DFT results

Task: estimate the Boltzmann equation in the hybrid HSE06 result for CaV2O5 (Pmmn).
Answer: relative weight of the Wigner coherence term in κ_lat at room temperature (BTE with the HSE06 hybrid functional) 5.74 % and mean relative phonon linewidth at room temperature (HSE06) 1.8 %

Task: estimate the Boltzmann equation in the hybrid HSE06 result for LaTa₃O₉ (Pnma, orthorhombic).
Answer: relative weight of the Wigner coherence term in κ_lat at room temperature (BTE with the HSE06 hybrid functional) 23.73 % and mean relative phonon linewidth at room temperature (HSE06) 2.6 %

Q: What does Boltzmann equation in the hybrid HSE06 give for lithium orthotantalate (Li₃TaO₄) (P2/c, monoclinic)?
A: The relative weight of the Wigner coherence term in κ_lat at room temperature (BTE with the HSE06 hybrid functional) is 30.35 %, the ratio of largest to smallest principal lattice thermal conductivity at room temperature from the phonon Boltzmann equation at the HSE06 level is 1.51, the HSE06 Boltzmann-transport lattice thermal conductivity κl along the poorest-conducting direction at room temperature is 2.04 W/mK, the mean relative phonon linewidth at room temperature (HSE06) is 5.8 % and the average κL at room temperature (HSE06, BTE) is 2.49 W/mK.

Q: What does Boltzmann equation in the hybrid HSE06 give for Na₃In₂Hf₄N₈F (R3̄m, rhombohedral)?
A: The relative weight of the Wigner coherence term in κ_lat at room temperature (BTE with the HSE06 hybrid functional) is 2.81 %, the κL,max/κL,min (HSE06, 300 K) is 7.2, the lowest principal lattice thermal conductivity κ_lat at room temperature with the HSE06 hybrid functional is 1.78 W/mK, the mean relative phonon linewidth at room temperature (HSE06) is 1.8 % and the average κL at room temperature (HSE06, BTE) is 9.15 W/mK.